TiV2Si6 (C222), neutral V vacancy, 36-atom cell | rev-vdW-DF2 | density of states within about 0.4 eV of the Fermi energy: 0.388 states/eV per atom
Ti-Pt compound TiPt8 (#139), Au_Pt defect (next to 11 Pt and 1 Ti), 6.25% Au doping | GGA-PBEsol | density of states within about 0.4 eV of the Fermi energy: 0.801 states/eV per atom